Calculated properties

The neutral v_C defect in Ta₄AuSiC₂ (#187) (32 atoms/cell) was studied in TASK, where its electronic DOS in a window of about ±0.4 eV centered on the Fermi energy equals 0.408 states/eV per atom.

Pb substituting for Al in Pt3Al (I4/mcm) (1 in 8) was studied in LDA, where its electronic DOS in a window of about ±0.4 eV centered on the Fermi energy equals 0.532 states/eV per atom.

Within PBEsol, the In_Sn defect in La₉AlSn₂ (#123) (1/4 substitution) is found to have an electronic DOS in a window of about ±0.4 eV centered on the Fermi energy of 1.173 states/eV per atom.

Sr₂CaAg₂Al₇ (#12) was studied in mBEEF, where its electronic DOS in a window of about ±0.4 eV centered on the Fermi energy equals 0.378 states/eV per atom.

Within OFR2, the Pt_Ru defect in Ru₂Co₃Cu₅ (#187) (25% Pt-doped) (remark: doubtful) is found to have an electronic DOS in a window of about ±0.4 eV centered on the Fermi energy of 0.719 states/eV per atom, a degree of spin polarisation around E_F of -19.62 %, a total spin magnetic moment of the cell of 6.682 μB and a maximum spin magnetic moment on a single atom of 1.801 μB.

Within optB88-vdW, the Sb_Pt defect in 1T-platinum(IV) selenide (#164) (1/9 substitution) is found to have an electronic DOS in a window of about ±0.4 eV centered on the Fermi energy of 0.273 states/eV per atom.

Within TM, the neutral Cu_Tl defect in CuTl₂PbN₆O₁₂ (#69) (44 atoms/cell) is found to have an electronic DOS in a window of about ±0.4 eV centered on the Fermi energy of 0.138 states/eV per atom, a total spin magnetic moment of the cell of 2 μB and a maximum spin magnetic moment on a single atom of 0.470 μB.

The Co_Mn defect in CrMn₂Si (#225) (1/16 substitution) was studied in r²SCAN, where its electronic DOS in a window of about ±0.4 eV centered on the Fermi energy equals 0.628 states/eV per atom.

The neutral Co_Ga defect in HfCo₂Ga (#225) (32 atoms/cell) was studied in OFR2, where its electronic DOS in a window of about ±0.4 eV centered on the Fermi energy equals 0.505 states/eV per atom, its degree of spin polarisation around E_F equals 38.16 %, its total spin magnetic moment of the cell equals 11.07 μB and its maximum spin magnetic moment on a single atom equals 1.789 μB.

La₃Al₂I₂ (#2) was studied in LDA, where its electronic DOS in a window of about ±0.4 eV centered on the Fermi energy equals 0.607 states/eV per atom.

Within r2SCAN+SOC, Ti₃Pt₄Si₄ (#12) is found to have an electronic DOS in a window of about ±0.4 eV centered on the Fermi energy of 0.476 states/eV per atom.

Within HSE06, Co substituting for Pt (site 2 of 3) in ZrTi4Pt3Si8 (Pm) (1 in 6) is found to have an electronic DOS in a window of about ±0.4 eV centered on the Fermi energy of 0.379 states/eV per atom.

Within PBEsol, As substituting for P in Hf2PSe (R3m) (14.3% As) is found to have an electronic DOS in a window of about ±0.4 eV centered on the Fermi energy of 0.568 states/eV per atom.

Within PBEsol, the O_C defect in Zr₃AlC₂ MAX phase (6.25% O-doped) is found to have an electronic DOS in a window of about ±0.4 eV centered on the Fermi energy of 0.306 states/eV per atom.

Within LDA, the Fe_Cr defect in MoCr₄Pt (#216) (1/16 substitution) is found to have an electronic DOS in a window of about ±0.4 eV centered on the Fermi energy of 0.943 states/eV per atom.

La₂CdHgSi₂ (#5) was studied in PBEsol, where its electronic DOS in a window of about ±0.4 eV centered on the Fermi energy equals 0.602 states/eV per atom.

Within HSE06, Li substituting for Cr (12-fold site) in Cr23C6 (Fm-3m) (1 in 23) is found to have an electronic DOS in a window of about ±0.4 eV centered on the Fermi energy of 0.403 states/eV per atom.

Within HSE06, BaCo₂Ge₂ (#139) is found to have an electronic DOS in a window of about ±0.4 eV centered on the Fermi energy of 0.219 states/eV per atom.

Within r2SCAN+rVV10, CsCl-type cobalt monosilicide (#221) is found to have an electronic DOS in a window of about ±0.4 eV centered on the Fermi energy of 0.495 states/eV per atom, a degree of spin polarisation around E_F of -64.33 % and a maximum spin magnetic moment on a single atom of 0.960 μB.

Within HSE06, the Nb_Cr defect in V₇Cr (#139) (1/4 substitution) is found to have an electronic DOS in a window of about ±0.4 eV centered on the Fermi energy of 1.113 states/eV per atom.

A neutral Ca vacancy in CaZn4Al2 (I4/mmm) (28-atom cell) was studied in AM05, where its electronic DOS in a window of about ±0.4 eV centered on the Fermi energy equals 0.343 states/eV per atom.

Within HSE06, NbPdSi (#62) is found to have an electronic DOS in a window of about ±0.4 eV centered on the Fermi energy of 0.421 states/eV per atom.

The neutral v_Ni defect (site 1 of 2) in Ti₆Ni₇Al₁₆ (#225) (29 atoms/cell) was studied in r²SCAN, where its electronic DOS in a window of about ±0.4 eV centered on the Fermi energy equals 0.449 states/eV per atom.

Within rev-vdW-DF2, Mn₃FeSe₄F₄ (#156) is found to have an electronic DOS in a window of about ±0.4 eV centered on the Fermi energy of 0.647 states/eV per atom, a degree of spin polarisation around E_F of 7.08 % and a maximum spin magnetic moment on a single atom of 3.771 μB.

The neutral v_Pt defect in FePt₄Ni₄ (#139) (27 atoms/cell) was studied in PBEsol, where its electronic DOS in a window of about ±0.4 eV centered on the Fermi energy equals 1.150 states/eV per atom, its degree of spin polarisation around E_F equals -30.22 %, its total spin magnetic moment of the cell equals 20.54 μB and its maximum spin magnetic moment on a single atom equals 3.087 μB.

SrCo2Al9 (P6/mmm) was studied in r²SCAN, where its electronic DOS in a window of about ±0.4 eV centered on the Fermi energy equals 0.173 states/eV per atom.

The neutral v_Ag defect in Sc₄RuAg (#123) (24 atoms/cell) was studied in PBEsol, where its electronic DOS in a window of about ±0.4 eV centered on the Fermi energy equals 1.248 states/eV per atom.

Within LDA, the neutral v_Se defect (next to 2 Al and 1 Sb) in AlSbSe₄ (#12) (36 atoms/cell) is found to have an electronic DOS in a window of about ±0.4 eV centered on the Fermi energy of 0.430 states/eV per atom.

Ga₅N₄As (#160) was studied in PBEsol, where its electronic DOS in a window of about ±0.4 eV centered on the Fermi energy equals 0.140 states/eV per atom.

Within PBEsol, the neutral v_In defect in CuIn (#87) (24 atoms/cell) is found to have an electronic DOS in a window of about ±0.4 eV centered on the Fermi energy of 0.390 states/eV per atom.

The neutral Cd_Pb defect in Zr₅CdPb₃ (#193) (36 atoms/cell) was studied in PBEsol, where its electronic DOS in a window of about ±0.4 eV centered on the Fermi energy equals 0.826 states/eV per atom.

WPd6Zn (P4/mmm) was studied in HSEsol, where its electronic DOS in a window of about ±0.4 eV centered on the Fermi energy equals 0.274 states/eV per atom.